According to SevenNet-0 (machine-learned potential), Sr2TiRuO6 [P4/mmm] has a formation energy of -2.49 eV/atom.

At the DFT (PBEsol) level, La$_3$Sc [Imm2, no. 44] shows a formation energy of 0.07 eV/atom.